compound & symmetry & functional & result \\
\hline
Sc3IrAl3Si2 & P-62m, no. 189 & PBEsol & incompressibility 121 GPa \\
Rb2GeBr2F4 & I4/mmm, no. 139 & HSE06 & computed band gap E_g 5.0 eV \\